Simulation summary

Cu11Mg4O15 [Pmm2]; r2SCAN+U; calculated band gap: 1.13 eV